First-principles data

Crystal & Space group & System & Theory & Remark & Result \\
\hline
wurtzite ZnO & P63mc & Ag on Zn's site next to Mg on Zn's site, charge 0, spin 1/2, about C1 symmetry, nucleus: O with 4 Zn at 1.98 to 2.00 Å, 3.05 Å from the atom with the most spin & DFT-HSE06 & - & ¹⁷O principal hyperfine coupling constant (smallest in magnitude) -2.11 MHz; principal component of A(¹⁷O) with the second-largest magnitude -2.25 MHz; oxygen-17 hyperfine interaction tensor eigenvalue farthest from zero -8.26 MHz; core contribution to the ¹⁷O Fermi contact term 1.45 MHz \\
cyclo[CCHCHCH(O)CHCH] adsorbed on Ir(100) & - & - & rev-vdW-DF2 & - & net QTAIM charge on the adsorbate -0.73 e; ΔΦ (after minus before adsorption) at one adsorbate per 1.19 nm² -0.95 eV; largest harmonic frequency of the adsorbed species 3069 1/cm \\
aqueous conversion of [Ti(C2O4)2(H2O)3] (pentagonal bipyramidal, singlet, ligand bound by 4 carboxyl O) to [TiO(C2HO4)2(H2O)2] (pentagonal bipyramidal, singlet, ligand bound by 4 carboxyl O, protonated at carboxyl O ×2) & - & balanced by liquid water; ligand, in any protonation state: oxalate & ωB97M-V/SMD//B3LYP-D4 with no outer waters & not checked against measurements & standard Gibbs energy difference (products − reactants) at 25 °C 3.6 kJ/mol \\
bilayer-stepped 4H-SiC(0001), otherwise H-saturated & - & reaction CH3* + H* → CH4(g) (recombinative desorption) at an atom of a step's edge and a top atom bonded to it (C-CH3 and Si-H), 2.62 nm² cell & r2SCAN+rVV10 & not checked against measurements & net reaction energy to the desorbed, separated products 1.80 eV \\
hexagonal tungsten monocarbide & P-6m2 & random distribution of Ta on the W sublattice, 2.9 per 100 lattice sites, or 6% of the W sites & r2SCAN on PBEsol geometries & - & electronic density of states at the Fermi energy, N(EF) 0.18 states/(eV atom) \\
monoclinic hafnium(IV) oxide & - & Va_O-S_O, charge -1, spin 1/2, on the O site with 3 Hf at a mean 2.08 Å and the O site with 3 Hf at a mean 2.08 Å, about C1 symmetry, nucleus: Hf with 6 O at 2.04 to 2.31 Å and 1 S at 2.40 Å, 4.46 Å from the atom with the most spin & DD-PBE0 on HSE06 geometries & hardly checked against measurements for such a metal; this charge is never the stable one; the orbital term is left out, and may be large; the isotropic part lacks core polarization & isotropic component of the ¹⁷⁷Hf hyperfine tensor 24.2 MHz; ¹⁷⁷Hf anisotropic hyperfine parameter b (A∥ = a + 2b) 1.34 MHz \\
orthorhombic ZnMgO2 & Pmc21 & Na_Zn, an ordered alloy & DFT-HSE06 & the host's gap may be too narrow; not checked against measurements & (1−/0) level relative to the valence band maximum 0.61 eV; (1−/0) level's depth below the conduction band minimum 3.25 eV \\
In2O3 in the amorphous state & - & In atom (with a share of the trapped electrons; neighbours O at 2.11, 2.12, 2.15 and 2.35 Å; nearest metal In at 3.05 Å; 4.42 Å from the defect) at interstitial H (charge -1; as a hydroxyl; nearest metals In at 2.6 Å, In at 2.7 Å, In at 2.8 Å, In at 2.8 Å and In at 2.9 Å) & LAK ΔSCF on r2SCAN geometries & not checked against measurements; a learned potential made the glass; metals trap two of the electrons, and in HSE06 such forms are almost never as stable as charge +1; includes a lasting rearrangement of the glass; without the cell's charged background, about 0.2 eV higher per unit of positive charge & XPS chemical shift ΔEb of the In 3d level relative to its mean in the defect-free film -0.07 eV \\
amorphous In-Ga-Zn oxide (In:Ga:Zn = 3:1:1) & - & Zn atom (bonded to 4 O; 3.61 Å from the defect) (the higher in shift of 2 such) at an O vacancy holding two H (charge +2; as one H on metal and a hydroxyl; the missing O was bonded to 3 In and 1 Zn; nearest metals In at 2.1 Å, In at 2.2 Å, Zn at 2.7 Å, In at 2.7 Å and Zn at 2.9 Å) & DFT-r2SCAN & not checked against measurements; a learned potential made the glass; without the cell's charged background, about 0.2 eV higher per unit of positive charge; with the core hole its sign may differ & initial-state ΔBE(Zn 1s) vs. the Zn mean in the defect-free film 0.12 eV; initial-state Zn 1s core-level binding energy shift relative to the same atom in the defect-free structure 0.14 eV \\
zinc-blende gallium monoarsenide & F-43m & Si_Ga-N_As, charge -1, Cs symmetry, local vibrational mode: the highest of 5, shared by the defect's Si and N & DFT-r2SCAN & - & harmonic ¹⁴N → ¹⁵N isotope shift for the defect N atom -20.8 1/cm; harmonic vibrational frequency shift on substituting ³⁰Si for the defect's ²⁸Si -6.7 1/cm \\
a free-standing (101) film of 5 cation layers cut from tetragonal (P42/nmc) ZrO2 & - & indexed on a 3.6 × 3.6 × 5.2 Å cell, with 4 × (O added as a peroxide) on each face per 45 Å² cell & PBEsol on r2SCAN+rVV10 geometries & not checked against measurements; it may have no barrier to the lower form; only metastable & specific surface energy (mean of both faces, relative to the crystal and free O2 at 0 K) 1.7 J/m2; E_form from bulk monoclinic P21/c and free molecular O2 at 0 K 567.5 meV per cation; ΔE per O added as peroxide (from bare film + O2, ΔE < 0 favourable) 0.377 eV; unsigned vacuum potential jump ΔV_vac between opposite faces 0.13 eV \\
GaAs(110) surface without adsorbates & - & reaction Sn (adatom) + Ga (top layer) → Sn (top layer) + Ga (adatom) (incorporation of an adatom), 1.35 nm² cell & rev-vdW-DF2//r2SCAN+rVV10 & not checked against measurements & ΔE of incorporation (negative = energetically favorable) -0.14 eV \\
amorphous In-Zn oxide (In:Zn = 2:1) & - & In atom (bonded to 5 O at 2.04 to 2.33 Å), defect-free, quenched sample 3 & DFT-r2SCAN & such values missed their lab check, which had only other elements; a learned potential made the glass & ¹¹⁵In nuclear quadrupole coupling constant (C_Q) -240 MHz; quadrupole asymmetry parameter η 0.20 \\
H adatom on Al/Sc-terminated Al3Sc(111) with 4.3 N(CH3)2 per nm² preadsorbed & - & 1.16 nm² cell & r2SCAN+rVV10//rev-vdW-DF2 & the same calculation in rev-vdW-DF2 missed its lab check on clean surfaces & H2(g)-referenced formation energy -0.37 eV; ΔΔE_ads vs. clean surface (positive = weaker binding) 0.14 eV \\
gallium on the silicon site near the interface of a-SiO2 on a-InGaZnO4 & - & 5.7 Å into the amorphous SiO2 from interface 1, at a site bonded to 4 O & TASK & one site in one model; one charge is only metastable; the same calculation in HSE06 missed its lab check & trap energy ET − EV for the 0/-1 transition, with respect to the a-InGaZnO4 valence band -0.30 eV \\
gaseous Cr(C6H6)(CO)2 & - & name: (benzene)dicarbonylchromium & binary-encounter-Bethe (BEB) theory on G0W0 levels//ωB97X-D3(BJ) & not checked against measurements; a ground state's spin is unsure & electron-impact ionization rate constant (Maxwellian EEDF, Te = 2 eV) 1.6e-15 m³/s; electron-impact ionization rate constant (Maxwellian EEDF, Te = 3 eV) 8.2e-15 m³/s; electron-impact ionization rate constant (Maxwellian EEDF, Te = 5 eV) 3.9e-14 m³/s; electron-impact ionization rate constant (Maxwellian EEDF, Te = 10 eV) 1.8e-13 m³/s \\